{"compound": "aragonite-type LaBO3 (001)", "system": "O termination above La, from the bulk band edges", "method": "hybrid DFT (HSE06)", "electron affinity [eV]": -0.57}
{"compound": "tetragonal Ba3SrF8 (102)", "space_group": "No. 139", "system": "Ba3SrF8 termination above Ba3SrF8, from the bulk band edges", "method": "DFT (r2SCAN)", "electron affinity [eV]": -0.13}
{"compound": "trigonal Ba2Mg12Sn7 (10-10)", "space_group": "No. 147", "system": "Mg termination above MgSn, from the bulk band edges", "method": "hybrid DFT (HSE06)", "electron affinity [eV]": 3.74}
{"compound": "monoclinic C6H15NO8 (101)", "space_group": "No. 4", "system": "H (out of 3 H) termination above HO, H, O, 2 H (out of 3 H) and N, from the bulk band edges", "method": "r2SCAN+rVV10", "electron affinity [eV]": 1.95}